formula	symmetry	system	method	remark	E_surf [J/m2]
(101̄0) Co₅Pd surface	#164	8.8 Å film	MEAM (force field)	-	2.06
(001) NbRh surface	#51	14.4 Å film	HISS	doubtful: it includes the strain energy of another functional's geometry	2.61
(110) PtNi₄ surface	#87	4.0 Å film	PBEsol	-	2.70
(100) ScGeSe surface	#129	5.5 Å film	PBEsol	-	1.29
(112̄0) NaLi₂LaP₂ surface	#164	4.3 Å film	r2SCAN	-	0.76
(110) Y₈FeGa₂ surface	#12	9.5 Å film	MACE-MPA-0 (machine-learned potential)	-	0.91
(001) NiTi surface	#11	9.3 Å film	PET-OMat-S (machine-learned potential)	-	1.62
Ni4Cu	I4/m	(110) surface, 11.7 Å film	PBEsol	-	2.85